Simulation summary

With GGA-PBEsol, we obtain for hcp Ru (112̄1)[11̄00] symmetric tilt grain boundary containing P (one solute atom per 0.84 nm²) (remark: the same calculation in r2SCAN missed its lab check) a segregation energy at the preferred site with respect to the substitutional position in bulk Ru (negative = exothermic) of -1.14 eV.